Zn substituting for Mn in Mn2VPO7 (Cm) (1 in 8) was studied in DFT (PBEsol) (remark: doubtful: the cell isn't fully relaxed), where its substitution energy equals 0.0 eV.
P substituting for O in CuBiO2 (Immm) (1 in 16) was studied in r2SCAN+rVV10, where its substitution energy equals 4.1 eV.
A Se-for-S substitution (Se_S) (next to 2 Nb and 1 Ta) in a sheet of HfTaNb2S8 (1 out of 24) was studied in r2SCAN meta-GGA, where its substitution energy equals 0.4 eV.
Ta substituting for Y (next to 2 Cu, 3 S and 1 Se) in Y4CuSeS2 (P2/m) (1 in 16) was studied in DFT (PBEsol), where its substitution energy equals 2.8 eV.
Within HSE06 hybrid DFT, Sn substituting for Fe in Ba2FeTaO6 (Fm-3m) (1 in 4) (remark: not the ground state; doubtful: it includes the strain energy of another functional's geometry) is found to have a substitution energy of 0.8 eV.
Within r2SCAN meta-GGA, a Fe-for-Nb substitution (Fe_Nb) in TaNbMo2S8 (Pmm2) (1 out of 4) (remark: doubtful: it includes the strain energy of another functional's geometry) is found to have a substitution energy of 2.1 eV.
A Mn-for-Zn substitution (Mn_Zn) in stannite CZGeSe (1 out of 4) was studied in r2SCAN meta-GGA, where its substitution energy equals -0.2 eV.
A Cu-for-Fe substitution (Cu_Fe) in FeB4O7 (Cmcm) (1 out of 4) was studied in r2SCAN+rVV10 (remark: doubtful: the run may have ended in a false, metastable or unconverged electronic or spin state), where its substitution energy equals 0.8 eV.
Within BEEF-vdW, Ba substituting for Sr in LiSrBi (Pnma) (1 in 8) is found to have a substitution energy of 0.0 eV.
An O-for-N substitution (O_N) in CsC2N2I3 (Pmmn) (1 out of 8) was studied in HSE06 hybrid DFT (remark: doubtful: it includes the strain energy of another functional's geometry), where its substitution energy equals -1.6 eV.
Within DFT (PBEsol), Ga substituting for Zn in CaZnO2 (P3121) (1 in 9) is found to have a substitution energy of 0.1 eV.
Fe substituting for Cu (site 2 of 2) in Ni2Ag2Cu2Al9 (P3m1) (1 in 6) was studied in HSE06 hybrid DFT, where its substitution energy equals 0.5 eV.
A C-for-B substitution (C_B) in Sc2Rh5GaB2 (P4/mbm) (1 out of 8) was studied in HSE06 hybrid DFT, where its substitution energy equals 2.2 eV.
Within DFT (PBEsol), a Pb-for-Zn substitution (Pb_Zn) in chalcopyrite zinc germanium diphosphide (1 out of 8) is found to have a substitution energy of 2.7 eV.
Within MACE-MPA-0 (machine-learned potential), a Cr-for-Nb substitution (Cr_Nb) in Nb2In (I4/mmm) (1 out of 18) is found to have a substitution energy of 0.6 eV.
Hg substituting for Cu in Cu2Ga2STe3 (C2) (1 in 8) was studied in r2SCAN meta-GGA (remark: doubtful), where its substitution energy equals 1.3 eV.